DFT results

## InGaZnO4 (amorphous, quench rate = 3 K/ps), Ga atom (bonded to 5 O; 3.36 Å from the defect) at an O vacancy (charge +2; the missing O was bonded to 1 In, 1 Ga and 2 Zn; nearest metals Zn at 2.1 Å, Zn at 2.3 Å, In at 2.5 Å, Zn at 3.0 Å and Ga at 3.1 Å)
r2SCAN meta-GGA results
remark: not checked against measurements; a learned potential made the glass; includes a lasting rearrangement of the glass; without the cell's charged background, about 0.2 eV higher per unit of positive charge; with the core hole its sign may differ
Ga 1s BE shift (initial state only) vs. mean Ga BE of the defect-free film: 0.17 eV
Ga 1s binding energy shift without final-state effects, relative to the same atom in the absence of the defect: 0.10 eV

## amorphous oxide with a metal composition of In:Ga:Zn = 1:3:6, Ga atom (neighbours O at 1.79, 1.79, 1.85 and 1.93 Å; nearest metal Zn at 2.84 Å), defect-free, melt-quenched sample 2
r2SCAN meta-GGA results
remark: not checked against measurements; a learned potential made the glass
Ga 1s BE shift (initial state only) vs. mean Ga BE of the defect-free film: 0.03 eV

## amorphous ternary oxide containing indium and gallium in a mole ratio of 1 to 5, Ga atom (neighbours O at 1.86, 1.86, 1.96, 2.01 and 2.02 Å; nearest metal Ga at 2.81 Å; 2.97 Å from the defect) at interstitial H (charge +1; as a hydroxyl; nearest metals Ga at 2.4 Å, Ga at 2.5 Å, In at 2.7 Å, Ga at 2.8 Å and Ga at 3.0 Å)
r2SCAN meta-GGA results
remark: not checked against measurements; a learned potential made the glass; without the cell's charged background, about 0.2 eV higher per unit of positive charge; with the core hole its sign may differ
Ga 1s BE shift (initial state only) vs. mean Ga BE of the defect-free film: -0.15 eV
Ga 1s binding energy shift without final-state effects, relative to the same atom in the absence of the defect: 0.40 eV

## amorphous oxide with a metal composition of In:Ga:Zn = 1:3:2, Ga atom (with a share of the trapped electrons; neighbours O at 1.84, 1.89 and 1.91 Å; nearest metal In at 2.70 Å; 1.37 Å from the defect) at an O vacancy holding one H (charge -1; as H on metal; the missing O was bonded to 3 Ga; nearest metals Ga at 1.4 Å, In at 2.1 Å, Zn at 2.4 Å, Ga at 3.3 Å and Ga at 3.4 Å)
r2SCAN meta-GGA results
remark: not checked against measurements; a learned potential made the glass; metals trap two of the electrons, and in HSE06 such forms are almost never as stable as charge +1; without the cell's charged background, about 0.2 eV higher per unit of positive charge; with the core hole its sign may differ
Ga 1s BE shift (initial state only) vs. mean Ga BE of the defect-free film: -0.10 eV
Ga 1s binding energy shift without final-state effects, relative to the same atom in the absence of the defect: -0.04 eV

## amorphous In-Ga-Zn oxide (In:Ga:Zn = 1:2:1), Ga atom (with a share of the trapped electrons; neighbours O at 1.84, 1.90 and 1.92 Å; nearest metal In at 2.67 Å; 1.55 Å from the defect) at an O vacancy holding one H (charge -1; as H on metal; the missing O was bonded to 2 In and 1 Ga; nearest metals Ga at 1.6 Å, In at 1.9 Å, In at 2.3 Å, In at 3.2 Å and Zn at 3.3 Å)
r2SCAN meta-GGA results
remark: not checked against measurements; a learned potential made the glass; metals trap two of the electrons, and in HSE06 such forms are almost never as stable as charge +1; without the cell's charged background, about 0.2 eV higher per unit of positive charge; with the core hole its sign may differ
Ga 1s BE shift (initial state only) vs. mean Ga BE of the defect-free film: 0.22 eV
Ga 1s binding energy shift without final-state effects, relative to the same atom in the absence of the defect: 0.16 eV

## amorphous oxide with a metal composition of In:Ga:Zn = 1:1:2, Ga atom (bonded to 4 O; 3.43 Å from the defect) at interstitial H (charge -1; as H on metal; nearest metals Zn at 1.7 Å, Ga at 1.7 Å, Zn at 2.9 Å, Zn at 3.0 Å and In at 3.3 Å)
r2SCAN meta-GGA results
remark: not checked against measurements; a learned potential made the glass; usually not the lowest form at this charge; includes a lasting rearrangement of the glass; without the cell's charged background, about 0.2 eV higher per unit of positive charge; with the core hole its sign may differ
Ga 1s BE shift (initial state only) vs. mean Ga BE of the defect-free film: -0.20 eV
Ga 1s binding energy shift without final-state effects, relative to the same atom in the absence of the defect: -0.14 eV

## Ga2O3 in the amorphous state, Ga atom (bonded to 4 O; 2.56 Å from the defect) at interstitial H (charge -1; as H on metal; nearest metals Ga at 1.6 Å, Ga at 2.3 Å, Ga at 2.6 Å, Ga at 2.7 Å and Ga at 3.1 Å)
r2SCAN meta-GGA results
remark: not checked against measurements; a learned potential made the glass; usually not the lowest form at this charge; includes a lasting rearrangement of the glass; without the cell's charged background, about 0.2 eV higher per unit of positive charge; with the core hole its sign may differ
Ga 1s BE shift (initial state only) vs. mean Ga BE of the defect-free film: 0.10 eV
Ga 1s binding energy shift without final-state effects, relative to the same atom in the absence of the defect: 0.20 eV

## amorphous ternary oxide containing gallium and zinc in a mole ratio of 5 to 1, Ga atom (bonded to 4 O; 3.77 Å from the defect) at interstitial H (charge +1; as a hydroxyl; nearest metals Zn at 2.4 Å, Ga at 2.6 Å, Ga at 2.6 Å, Zn at 2.8 Å and Zn at 2.8 Å)
r2SCAN meta-GGA results
remark: not checked against measurements; a learned potential made the glass; without the cell's charged background, about 0.2 eV higher per unit of positive charge; with the core hole its sign may differ
Ga 1s BE shift (initial state only) vs. mean Ga BE of the defect-free film: 0.24 eV
Ga 1s binding energy shift without final-state effects, relative to the same atom in the absence of the defect: 0.16 eV